ωB97M-V//r2SCAN+rVV10 run on 1,3-butadiene adsorbed on α-cristobalite SiO2(101) with 4.9 single silanols per nm², intact molecule, surface coverage 0.61 nm^-2 (remark: the same calculation in r2SCAN+rVV10 missed its lab check) finished: adsorption energy, defined as E(adsorbate/surface) − E(surface) − E(free adsorbate) = -0.47 eV
rev-vdW-DF2//r2SCAN+rVV10 run on SiF4 adsorbed on hydroxylated monoclinic HfO2(-111), with 2.3 terminal OH and 2.3 bridging OH per nm², coverage 0.76 per nm², intact (remark: not checked against measurements) finished: adsorption energy, defined as E(adsorbate/surface) − E(surface) − E(free adsorbate) = -1.75 eV
ωB97M-V//r2SCAN+rVV10 run on H2O on the fluorinated α-Al2O3 (1-102) face with 8.2 on-top F and 8.2 bridging F per square nanometre, intact molecule, surface coverage 0.82 nm^-2 (remark: not checked against measurements; the surface is metastable, as it has a lower form; a bond of the surface opens) finished: adsorption energy, defined as E(adsorbate/surface) − E(surface) − E(free adsorbate) = -1.90 eV
r2SCAN+rVV10 run on AlCl3/Si(100)-(2×1)-H (one H bonded to each dimer atom), intact molecule, surface coverage 0.85 nm^-2 (remark: not checked against measurements; counts from the monomer, though the vapour can be largely dimers) finished: adsorption energy, defined as E(adsorbate/surface) − E(surface) − E(free adsorbate) = -0.74 eV
r2SCAN+rVV10//rev-vdW-DF2 run on MoH2Cp2 adsorbed on Mo(110) precovered with 4.6 NH per nm², cell cross-section 1.75 nm^2 (remark: the same calculation in rev-vdW-DF2 missed its lab check on clean surfaces) finished: energy of adsorption (negative = exothermic) = -4.20 eV